{"compound": "Pd substituting for Cu at the Σ5 (310)[001] symmetric tilt grain boundary in θ-CuAl2", "system": "A = 0.91 nm² per solute", "method": "PBEsol", "remark": "not checked against measurements", "impurity segregation energy at the most favourable site with respect to a substitutional lattice site in bulk CuAl2 (negative = exothermic) [eV]": -0.05}